Hf2ZrTi6CN2 (Cm, no. 8) by r²SCAN -> average bond length from Zr to its 2 closest atoms 2.342 Å, average bond length from Hf to its 2 closest atoms 2.305 Å